crystal; space group; theory; total magnetic moment per atom [μB/atom]
Hf5SiN3; P3m1; r2SCAN; 0.00